Calculated properties

rev-vdW-DF2 predicts that an AbA-BcB-stacked bilayer of Janus WSSe (Se-W-S, bottom to top) on WSe₂ (stacking listed bottom to top, anions in uppercase, layers strained to a common in-plane lattice constant) (remark: not checked against measurements) has an E_VBM − E_vac (top side) of -5.884 eV and an E_CBM w.r.t. the vacuum above the top surface of -4.581 eV.
DFT-LDA gives a bilayer of α-In2Se3-type Ga2Se3 (fourfold side up) on α-In2Se3-type Ga2Se3 (fourfold side down) in AbBcA BcAaB stacking (sites lettered from the bottom, anions in capitals) (remark: not checked against measurements) an E_VBM − E_vac (top side) of -4.920 eV and an E_CBM w.r.t. the vacuum above the top surface of -4.118 eV.
rev-vdW-DF2 predicts that a bilayer of α-In2Se3-type Ga2S3 (fourfold side down) on α-In2Se3-type Ga2S3 (fourfold side up) in AcBbA BaAcB stacking (sites lettered from the bottom, anions in capitals) (remark: not checked against measurements) has an E_VBM − E_vac (top side) of -6.958 eV and an E_CBM w.r.t. the vacuum above the top surface of -5.449 eV.
r²SCAN+rVV10 predicts that an antiparallel bilayer of WSi2N4 on MoSi2N4 in AbBcBbA BaAcAaB stacking (stacking listed bottom to top, anions in uppercase, layers strained to a common in-plane lattice constant) (remark: not checked against measurements) has a VBM at Γ relative to the vacuum level above of -5.217 eV, a contribution of layer 1 from the bottom to the valence band maximum of 4 %, a contribution of layer 2 from the bottom to the valence band maximum of 96 %, an E_C(K) − E_vac,top of -3.568 eV, a CBM weight on layer 1 from the bottom of 100 % and a CBM weight on layer 2 from the bottom of 0.00 %.
DFT (r2SCAN) predicts that 2D GeSe (monolayer, SnS prototype) (-2% uniaxial zigzag strain, no in-plane Poisson relaxation, optimization started from the polar phase) (remark: not checked against measurements) has an E_VBM − E_vac (top side) of -5.064 eV and an E_CBM w.r.t. the vacuum above the top surface of -3.407 eV.
optB86b-vdW predicts that monolayer HfS₂ on monolayer GaS (parallel, AbbA CaB stacking) (stacking listed bottom to top, anions in uppercase, layers strained to a common in-plane lattice constant) (remark: not checked against measurements) has an E_VBM − E_vac (top side) of -6.253 eV and an E_CBM w.r.t. the vacuum above the top surface of -5.326 eV.
rev-vdW-DF2 with spin-orbit coupling gives an antiparallel two-layer stack with ZrS₂ below, SnS₂ above and atomic planes ordered AbC BaC from the bottom up (stacking listed bottom to top, anions in uppercase, layers strained to a common in-plane lattice constant) (remark: not checked against measurements) a VBM at Γ relative to the vacuum level above of -6.617 eV, a contribution of layer 1 from the bottom to the valence band maximum of 99 %, a contribution of layer 2 from the bottom to the valence band maximum of 1 %, an energy of the conduction band bottom at M with the top-side vacuum level set to zero of -5.613 eV, a CBM weight on layer 1 from the bottom of 71 % and a CBM weight on layer 2 from the bottom of 29 %.
DFT-LDA predicts that monolayer SnS₂ on monolayer GaS (parallel, AbbA CaB stacking) (stacking listed bottom to top, anions in uppercase, layers strained to a common in-plane lattice constant) (remark: not checked against measurements) has an E_VBM − E_vac (top side) of -6.228 eV and an E_CBM w.r.t. the vacuum above the top surface of -5.385 eV.
optB86b-vdW gives a parallel bilayer of GaSe-type AlTe on InSe in AbbA CaaC stacking (stacking listed bottom to top, anions in uppercase, layers strained to a common in-plane lattice constant) (remark: not checked against measurements) an E_VBM − E_vac (top side) of -5.365 eV and an E_CBM w.r.t. the vacuum above the top surface of -4.346 eV.
optB86b-vdW gives monolayer WS2 on a polar monolayer of CuInP2S6 (2×2 on 1×1 cells, the polar layer strained to fit, the polar layer's dipole away from WS2, which lies on its side without the Cu) (remark: not checked against measurements) an E_VBM − E_vac (top side) of -5.892 eV and an E_CBM w.r.t. the vacuum above the top surface of -5.230 eV.
HSE06 on r²SCAN+rVV10 geometries predicts that a 5-layer stack of BN in Ab Bc Ca Bc Ab stacking (sites lettered from the bottom, anions in capitals) (remark: not checked against measurements) has an energy of the valence band top at K measured from the vacuum level above of -6.623 eV, a contribution of layer 1 from the bottom to the valence band maximum of 50 %, a contribution of layer 2 from the bottom to the valence band maximum of 0.00 %, a contribution of layer 3 from the bottom to the valence band maximum of 0.00 %, a contribution of layer 4 from the bottom to the valence band maximum of 0.00 % and a contribution of layer 5 from the bottom to the valence band maximum of 50 %.
DFT-LDA predicts that 2D SnTe (monolayer, SnS prototype) (+4% uniaxial zigzag strain, no in-plane Poisson relaxation, optimization started from the polar phase) (remark: not checked against measurements; the polar form is unstable; another form is lower than the polar one) has an E_VBM − E_vac (top side) of -4.233 eV and an E_CBM w.r.t. the vacuum above the top surface of -3.879 eV.
rev-vdW-DF2 gives a stack of MoSe2, WSe2 and WSe2 (bottom to top) in AbA BcB CbC stacking (sites lettered from the bottom, anions in capitals, strained to a common lattice) (remark: not checked against measurements) an E_VBM − E_vac (top side) of -5.157 eV and an E_CBM w.r.t. the vacuum above the top surface of -4.106 eV.
DFT-LDA predicts that a 5-layer stack of WS2 in AbA BcB CbC BcB AbA stacking (stacking sequence read from the bottom up, capital letters denote anions) (remark: not checked against measurements) has an E_VBM − E_vac (top side) of -5.219 eV and an E_CBM w.r.t. the vacuum above the top surface of -4.276 eV.
rev-vdW-DF2 with spin-orbit coupling predicts that an AbA BcB-stacked WSe₂ bilayer at 0° twist (strain: -1% biaxial, stacking order: bottom → top, anions: uppercase) (remark: not checked against measurements) has an energy of the valence band top at K measured from the vacuum level above of -5.052 eV, a contribution of layer 1 from the bottom to the valence band maximum of 1 %, a contribution of layer 2 from the bottom to the valence band maximum of 99 %, a conduction band edge at a fraction 0.55 of the path from Γ to K with respect to the vacuum level above the slab of -4.023 eV, a CBM weight on layer 1 from the bottom of 59 % and a CBM weight on layer 2 from the bottom of 41 %.
rev-vdW-DF2 gives a stack of MoS2, MoS2 and WS2 (bottom to top) in AbA BaB CbC stacking (stacking listed bottom to top, anions in uppercase, layers strained to a common in-plane lattice constant) (remark: not checked against measurements) an E_VBM − E_vac (top side) of -5.491 eV and an E_CBM w.r.t. the vacuum above the top surface of -4.401 eV.